Simulation summary

| formula | system | theory | result |
|---|---|---|---|
| Ni(iPr-amd)2 adsorbed on Ni-terminated δ-Ni2Si(100) (axes b < a < c) | iPr-amd: N,N'-diisopropylacetamidinate | rev-vdW-DF2 | d(N_ads–Ni_surf), shortest 1.96 Å; maximum C–C bond distance in the adsorbate 1.54 Å; maximum Ni–N bond distance in the adsorbate 2.01 Å; maximum C–N bond distance in the adsorbate 1.50 Å |
| N(CH3)3 adsorbate on Ni(111) | - | rev-vdW-DF2 | d(N_ads–Ni_surf), shortest 2.11 Å; C-N bond length of the adsorbed species 1.48 Å |